Zr2TaSnSe8 (space group Pm), freestanding sheet, 2 monolayers by rev-vdW-DF2 → density of states within about 0.2 eV of the Fermi level 0.263 states/eV per atom
Hf3TiP4 (space group P3m1), (11-20) surface, 3.6 Å film by rev-vdW-DF2 → density of states within about 0.2 eV of the Fermi level 0.454 states/eV per atom
Sc2Ge(001) (space group P4/nmm), d_slab = 14.8 Å by DFT (r2SCAN) → density of states within about 0.2 eV of the Fermi level 0.520 states/eV per atom
δ′-dititanium nitride(101), d_slab = 3.7 Å by r2SCAN+rVV10 → density of states within about 0.2 eV of the Fermi level 1.252 states/eV per atom
YRh2Sn(100) (space group I4/mmm), d_slab = 8.9 Å by r2SCAN+SOC → density of states within about 0.2 eV of the Fermi level 0.368 states/eV per atom
Nb2Se, thin (100)-oriented layer, ≈14 Å thick, Nb → Ta substitution at the outermost Nb sites by MS-PBEl → density of states within about 0.2 eV of the Fermi level 0.475 states/eV per atom
RhCo5Ni2(100) (space group Pmmn), d_slab = 4.0 Å by DFT (r2SCAN) → density of states within about 0.2 eV of the Fermi level 0.829 states/eV per atom, largest spin moment on one atom 2.030 μB
Pt3Cu2In (space group Cmmm), (010) surface, 12.1 Å film by BEEF-vdW → density of states within about 0.2 eV of the Fermi level 0.384 states/eV per atom
Fe4Pt3Pd2 (space group C2/m), (001) surface, 15.3 Å film by DFT-PBEsol → density of states within about 0.2 eV of the Fermi level 0.863 states/eV per atom, spin polarisation near the Fermi level -58.06 %, largest spin moment on one atom 3.175 μB
La2YNi (space group P4mm) by hybrid DFT (HSE06) → density of states within about 0.2 eV of the Fermi level 0.926 states/eV per atom, mean Fermi velocity 4.032 10⁵ m/s
MgGa2(0001) (space group P6_3/mmc), d_slab = 10.2 Å by optB88-vdW → density of states within about 0.2 eV of the Fermi level 0.359 states/eV per atom
MnNiN2 (space group I-42d) by MS-PBEl → density of states within about 0.2 eV of the Fermi level 0.729 states/eV per atom